First-principles data

HSE06 gives an ErSeO3Cl(010) slab (Pnma) (6.9 Å thin film) an electron affinity χ of 2.83 eV.
HSE06+D3(BJ) predicts that an atomically thin sheet of SnPdSe3 (P21/m) (1 monolayer) (remark: doubtful: it includes the strain energy of another functional's geometry) has an E_form of -0.26 eV/atom.
GAM predicts that Sb substituting for Se in Cd2SnSe4 (I-42m) (1 in 20) (remark: doubtful: it includes the strain energy of another functional's geometry) has an energy of substitution of 1.62 eV.
GGA-PBEsol predicts that Sn2ScLa3Sr2O12 (R3) has a mean atomic volume of 14.6 Å³ per atom.
GAM gives an atomically thin sheet of PtSn2S6 (C2/m) (1 monolayer) an electron affinity χ of 4.76 eV.
HSE06 predicts that a Zn2Cd3SeTe4(100) slab (I-4m2) (4.4 Å thin film) has an E_surf of 0.19 J/m².
r²SCAN-L gives Nb(Pt) (site 5 of 5) in Pt5Se9Te (P1) (1 of 10 replaced) a mean density of states in a window of roughly ±0.4 eV centred on EF of 0.306 states/eV per atom.
PBEsol+DMFT gives Ir8Fe (I4/mmm) a highest long-lived on-site d-electron moment in the paramagnetic (PM) phase of 1.027 μ_B, a largest instantaneous d-shell magnetic moment of 2.126 μ_B and a quasi-particle mass in units of the bare band mass of 1.325.
HSE06 gives a silver gallium telluride(010) slab (P21/c) (8.2 Å thin film) an electron affinity χ of 3.67 eV.
HSE06 predicts that a rock-salt barium polonide(110) slab (10.0 Å thin film) has an average distance from each atom to its closest neighbor of 3.465 Å, a slab thickness between the outermost nuclei of 7.676 Å and a closest atom–atom distance of 3.437 Å.
HSE06 predicts that an Al3Cu2CoZrSc2(010) slab (Amm2) (22.6 Å thin film) (remark: doubtful: it includes the strain energy of another functional's geometry) has an E_surf of 1.51 J/m².
HISS gives an Al3Cu7Ag2(010) slab (Imm2) (5.5 Å thin film) a work function φ of 4.33 eV.
optB88-vdW predicts that a CuPtZr4(110) slab (P4/mmm) (4.6 Å thin film) (remark: doubtful: it includes the strain energy of another functional's geometry) has an E_surf of 1.81 J/m².
GGA-PBEsol predicts that an Al2CuCoRu2(101) slab (P4/mmm) (8.3 Å thin film) has a work function φ of 4.29 eV.
HSE06 predicts that an orthorhombic silver indium selenide(100) slab (14.6 Å thin film) has an average distance from each atom to its closest neighbor of 2.572 Å, a slab thickness between the outermost nuclei of 13.11 Å and a closest atom–atom distance of 2.507 Å.
GGA-PBEsol gives a neutral Si vacancy (4-fold site) in SnGe2Si3N8 (Imm2) (28-atom cell, from the pure elements) (remark: doubtful: the cell, or its vacuum, may be too small for this result) a defect formation enthalpy ΔHf of 8.12 eV.
r²SCAN gives Vac(Ti)× (site 1 of 2) in Ti2NbTa3C6 (P3m1) (supercell size: 48 atoms) a mean density of states in a window of roughly ±0.4 eV centred on EF of 0.270 states/eV per atom.
HSE06 predicts that Li substituting for Pt in orthorhombic PtSi (Pnma) (1 in 16) has a mean density of states in a window of roughly ±0.4 eV centred on EF of 0.201 states/eV per atom.
r²SCAN gives a ZnNiHfMg(110) slab (F-43m) (4.4 Å thin film) an average distance from each atom to its closest neighbor of 2.598 Å, a slab thickness between the outermost nuclei of 3.162 Å and a closest atom–atom distance of 2.504 Å.
TASK gives TaFeMg2O6 (R3) (remark: not the ground state) a maximum site-projected spin moment of 4.189 μ_B.
MACE-MPA-0 (machine-learned potential) predicts that a neutral Ge vacancy (site 2 of 2) in ScGe2TaO8 (I-4) (24-atom cell, from the pure elements) has a defect formation enthalpy ΔHf of 10.18 eV.
HISS+SOC gives Ga3In5TeSe7 (P3m1) a computed largest energy gap near the Fermi level of 0.623 eV and a computed E_gap (HOMO-LUMO) of 0.623 eV.
GGA-PBEsol gives a neutral Au-on-Ir antisite in Ir2AuZn3 (Cmmm) (24-atom cell) a mean density of states in a window of roughly ±0.4 eV centred on EF of 0.277 states/eV per atom.
HSE12s gives a thin (0001)-oriented layer of Mo2Ti3 (parent-cubic {111} orientation, thickness of about 9 Å, with replacement of the outermost titanium by manganese) a mean density of states in a window of roughly ±0.2 eV centred on EF of 0.551 states/eV per atom.
r²SCAN+SOC predicts that the (11-20) surface of PdSnSe2 (R-3m) (3.9 Å film) has a mean density of states in a window of roughly ±0.2 eV centred on EF of 0.442 states/eV per atom.
r²SCAN gives bismuth oxytelluride (I4/mmm) a ρ_calc of 9.408 g/cm3, an average distance from each atom to its closest neighbor of 2.564 Å and a mean bond length at the Te site for 20-fold coordination of 3.683 Å.
HSE06 predicts that Ga6As4PSb (P1) has an E_mix (ref. Ga6P5Sb and Ga6As5Sb, both Cm) of 7.785 meV atom⁻¹.
HSE06 predicts that the (110) surface of GeTe2 (I-42d) (10.3 Å film) has an electron affinity χ of 4.60 eV.
r²SCAN+D3(BJ) gives an atomically thin sheet of PtSSe (Pm) (1 monolayer) a VBM depth below vacuum of 6.13 eV.
GGA-PBEsol gives a Zr2MgN(11-20) slab (R3m) (9.8 Å thin film) an E_surf of 1.74 J/m².
WC gives Si8Ge3Sn5 (P1) a computed E_gap (HOMO-LUMO) of 0.071 eV.
r²SCAN gives Vac(O)× (site 11 of 12) in TiFe3Bi3PbO12 (P1) (supercell size: 40 atoms) (remark: not the ground state) a computed E_gap (HOMO-LUMO) of 0.107 eV.